First-principles data

Q: What does r2SCAN give for Ni4Si [I4/m]?
A: The average vacancy-set energy is 1.16 eV.

Task: estimate the r2SCAN result for Au7 La1 Zn5 [#44].
Answer: average vacancy-set energy 0.52 eV

Q: What does r2SCAN give for Al1 Fe1 Nb6 [#200]?
A: The average vacancy-set energy is 3.01 eV.

Task: estimate the r2SCAN result for NiIr2 [I4/mmm].
Answer: average vacancy-set energy 1.83 eV

Q: What does r2SCAN give for Co1 Fe1 Zr1 [#74]?
A: The average vacancy-set energy is 2.15 eV.

Q: What does r2SCAN give for Fe3 Ga3 Mn2 [#47]?
A: The average vacancy-set energy is 1.19 eV.

Task: estimate the r2SCAN result for Ni5Ge3 [C2/c].
Answer: average vacancy-set energy 0.62 eV

Task: estimate the r2SCAN result for Fe1 Sn3 [#64].
Answer: average vacancy-set energy 0.71 eV

Task: estimate the r2SCAN result for Ge1 Th1 [#225].
Answer: average vacancy-set energy 3.58 eV

Q: What does r2SCAN give for D022 HfGa3 [#139]?
A: The average vacancy-set energy is 1.48 eV.

Task: estimate the r2SCAN result for Cu2 La1 Si2 [#139].
Answer: average vacancy-set energy 1.90 eV

Task: estimate the r2SCAN result for Mn3 Pd4 [#139].
Answer: average vacancy-set energy 1.34 eV